First-principles data

At the DFT-PBEsol level, TiZnCu2S2Se2 [Ama2, orthorhombic] shows an average volume per atom of 19.7 Å³/atom.